DFT results

Compound & Space group & Case & Method & Remark & Result & measured \\
\hline
La$_{3}$FeAu (010) surface & C2/m & d$_{slab}$ = 3.8 Å & HSE06 hybrid DFT & - & computed bandgap energy 0.0 eV & - \\
V$_{5}$Al$_{3}$ (100) surface & I4/mmm & d$_{slab}$ = 3.7 Å & r2SCAN+D3(BJ)-ATM & - & E$_{surf}$ 2.4 J/m^2 & - \\
MgTi$_{5}$ (11$\bar{2}$0) surface & P$\bar{6}$m2 & d$_{slab}$ = 7.3 Å & HSE06 hybrid DFT & - & computed bandgap energy 0.0 eV & - \\
CaAlSi & I41md & - & MACE-MPA-0 (machine-learned potential) & - & mean atomic volume 22 Å³ per atom & - \\
YPt2Ni3 & P6/mmm & - & GGA-PBEsol & doubtful & spin polarization near the Fermi level -9.71 %; max. atomic spin moment m$_{s}$ 0.181 μB & - \\
Ta$_{4}$AlGe (100) surface & I422 & d$_{slab}$ = 6.2 Å & r2SCAN meta-GGA & - & average nearest-neighbor distance 2.568 angstrom; film thickness (nucleus to nucleus) 4.322 angstrom; minimum distance between any two atoms 2.557 angstrom & - \\
Ti$_{3}$B$_{2}$ & P4/mbm & zirconium-for-titanium substitution ($\mathrm{Zr_{Ti}}$) (12-fold site), 1 in every 18 substituted & DFT-LDA & doubtful: it includes the strain energy of another functional's geometry & substitutional energy 0.8 eV & - \\
BaMg$_{2}$MnSe$_{4}$ & P2$_{1}$/m & neutral selenium vacancy ($\mathrm{V_{Se}}$) (next to 4 Mg), simulation box of 32 atoms & GGA-PBEsol & - & net spin magnetization integrated over the cell 0.003 μB; max. atomic spin moment m$_{s}$ 3.851 μB & - \\
(001)-oriented tetragonal Ce1 Ru4 Sn6 surface & I-42m, tetragonal & 14.6 Å film & r2SCAN meta-GGA & - & work function Φ 4.7 eV & - \\
Y$_{6}$ScAlN$_{8}$ & P2/m & neutral antisite scandium on the yttrium sublattice ($\mathrm{Sc_{Y}}$) (site 1 of 4), pure-element reservoirs, 32-atom supercell & MACE-MPA-0 (machine-learned potential) & - & defect formation energy -0.5 eV & - \\
W$_{3}$Mo$_{8}$ & C2/m & - & r2SCAN meta-GGA & - & cell parameter a 9.981 angstrom; lattice parameter b 3.156 angstrom; unit-cell edge length c 11.37 angstrom & - \\
Ta7Mo & P-1 & V substituting for Ta (next to 4 Mo and 4 Ta), 1 in 28 & GGA-PBEsol & - & average DOS within approximately ±0.4 eV of the Fermi level 1.210 states/eV per atom & - \\
Sc$_{2}$IrAl (110) surface & P4/mmm & d$_{slab}$ = 4.7 Å & BEEF-vdW & - & average DOS within approximately ±0.2 eV of the Fermi level 0.950 states/eV per atom & - \\
Ba$_{2}$Au$_{5}$Ge$_{3}$ & P$\bar{4}$m2 & neutral argon at an interstitial site ($\mathrm{Ar_{i}}$), simulation box of 30 atoms & r2SCAN meta-GGA & - & average DOS within approximately ±0.4 eV of the Fermi level 0.307 states/eV per atom & - \\
In6Ga2TeSe7 & - & neutral Ga-on-Se antisite (site 4 of 7) in a sheet, 32-atom cell & HSE06 hybrid DFT & - & computed highest occupied to lowest unoccupied eigenvalue gap 0.000 eV & - \\
Fr2VOF5 & I4mm & (100) surface, 6.3 Å film & GGA-PBEsol & - & E$_{surf}$ 0.1 J/m^2 & - \\
K$_{6}$O$_{2}$Se (11$\bar{2}$0) surface & P$\bar{3}$1m & d$_{slab}$ = 3.4 Å & r2SCAN+D3(BJ)-ATM & - & electron affinity (EA) 1.2 eV & - \\
Ba$_{4}$BiI$_{5}$ (100) surface & Immm & d$_{slab}$ = 10.3 Å & r2SCAN meta-GGA & - & E$_{surf}$ 0.4 J/m^2 & - \\
SrCoGe2O6 & C2/c & - & rigid-ion Morse (force field) & - & mean atomic volume 13 Å³ per atom & - \\
Cs$_{2}$NH$_{5}$ (010) surface & Cm & d$_{slab}$ = 10.9 Å & DFT-LDA & doubtful: it includes the strain energy of another functional's geometry & E$_{surf}$ 0.2 J/m^2 & - \\
ZrNbN (101) surface & P4/nmm & d$_{slab}$ = 9.1 Å & r2SCAN meta-GGA & - & E$_{surf}$ 2.6 J/m^2 & - \\
TiB & Cmcm & (100) surface, 4.9 Å film & r2SCAN meta-GGA & - & work function Φ 3.9 eV & - \\
Y$_{3}$SbO$_{7}$ & Cmcm & germanium-for-antimony substitution ($\mathrm{Ge_{Sb}}$), 1 in every 4 substituted & RS-DDH & - & computed width of the largest electronic gap close to E$_{F}$ 4.375 eV; computed highest occupied to lowest unoccupied eigenvalue gap 1.368 eV; net spin magnetization integrated over the cell 1 μB; max. atomic spin moment m$_{s}$ 0.221 μB & - \\
Cd$_{3}$SSe$_{2}$ & P6$_{3}$mc & neutral native cadmium interstitial ($\mathrm{Cd_{i}}$), pure-element reservoirs, 48-atom supercell & r2SCAN+D3(BJ)-ATM & doubtful & defect formation energy 2.0 eV & - \\
Ag$_{2}$PdCoF$_{6}$ (110) surface & P$\bar{1}$ & d$_{slab}$ = 6.4 Å & PBEsol+U & doubtful: it includes the strain energy of another functional's geometry & E$_{surf}$ 0.8 J/m^2 & - \\
1T-TiS$_{2}$ & P$\bar{3}$m1 & lutetium-for-titanium substitution ($\mathrm{Lu_{Ti}}$), 1 in every 9 substituted & HSE06+D3(BJ) & - & computed width of the largest electronic gap close to E$_{F}$ 0.754 eV; computed highest occupied to lowest unoccupied eigenvalue gap 0.000 eV & undoped TiS2 (CdI2 type, P-3m1): band gap = 0.3 eV (single crystal) \\
CsBaTeF & P4/nmm & - & r2SCAN meta-GGA & - & c$_{44}$ 10.21 GPa; Hill-averaged Poisson ratio 0.305; longitudinal sound velocity v$_{l}$ (polycrystalline) 2.856 km s⁻¹; transverse wave speed c$_{T}$ in a polycrystalline solid 1.514 km s⁻¹; Debye characteristic temperature from elastic data 154.7 K & - \\
Ba$_{2}$La$_{2}$CoTe$_{2}$O$_{12}$ & R$\bar{3}$ & neutral tellurium vacancy ($\mathrm{V_{Te}}$), simulation box of 38 atoms & GGA-PBEsol & - & net spin magnetization integrated over the cell 8 μB; max. atomic spin moment m$_{s}$ 2.683 μB & - \\
Ba$_{2}$SrSTeSe & Pm & - & r2SCAN meta-GGA & - & K$_{0}$ 39 GPa & - \\
NbCu$_{2}$ (11$\bar{2}$0) surface & P6/mmm & d$_{slab}$ = 4.2 Å & GGA-PBEsol & - & computed bandgap energy 0.0 eV & - \\
Ca$_{4}$PdAg & P4/mcc & nickel-for-palladium substitution ($\mathrm{Ni_{Pd}}$), 1 in every 4 substituted & GGA-PBEsol & - & substitutional energy 1.5 eV & - \\
Nb2Co2SiGe & P-4m2 & - & revTPSS & - & mean atomic volume 15 Å³ per atom & - \\